Calculated properties

transgranular (lattice) diffusion of Cl in fcc Rh
functional: DFT-r2SCAN
remark: this method missed its lab check
migration energy of the substitutional chlorine–rhodium vacancy complex: 2.29 eV
migration barrier of the Cl interstitial or interstitialcy: 1.36 eV